Simulation summary

r2SCAN gives a Zn atom (bonded to 4 O; to 5 O without the defect; 3.75 Å from the defect) at an O vacancy holding one H (charge -1; as H on metal; the missing O was bonded to 2 In and 2 Zn; nearest metals Zn at 1.9 Å, In at 2.1 Å, In at 2.3 Å, Zn at 2.7 Å and Zn at 3.2 Å) in amorphous indium zinc oxide with an atomic In:Zn ratio of 1:2 (remark: such values missed their lab check; a learned potential made the glass; it may ionize in a larger cell; metals trap two of the electrons, and in HSE06 such forms are almost never as stable as charge +1) a zinc-67 quadrupolar coupling C_Q of 23.0 MHz and an asymmetry parameter of the nuclear quadrupole interaction of 0.84.
LAK on r2SCAN geometries predicts that a Zn atom (neighbours O at 1.91, 1.98, 2.01 and 2.10 Å; nearest metal Zn at 2.71 Å; 2.88 Å from the defect) at interstitial H (charge +1; as a hydroxyl; nearest metals Zn at 2.4 Å, Zn at 2.5 Å, Zn at 2.5 Å, Zn at 2.6 Å and Zn at 2.8 Å) in amorphous gallium zinc oxide with an atomic Ga:Zn ratio of 1:5 (remark: such values missed their lab check; a learned potential made the glass; includes a lasting rearrangement of the glass) has a zinc-67 quadrupolar coupling C_Q of -23.7 MHz and an asymmetry parameter of the nuclear quadrupole interaction of 0.48.
HSE06 on r2SCAN geometries predicts that a Zn atom (bonded to 4 O; 3.08 Å from the defect) at an O vacancy with one H 2.3 Å away (charge -1; as H on metal; the missing O was bonded to 1 Ga and 3 Zn; the metals nearest to the vacant site are Ga at 1.5 Å, Zn at 1.7 Å, Zn at 1.7 Å, Zn at 2.6 Å and In at 3.4 Å) in amorphous In-Ga-Zn-O (In:Ga:Zn = 1:3:6) (remark: such values missed their lab check; a learned potential made the glass; metals trap two of the electrons, and in HSE06 such forms are almost never as stable as charge +1) has a zinc-67 quadrupolar coupling C_Q of 9.0 MHz.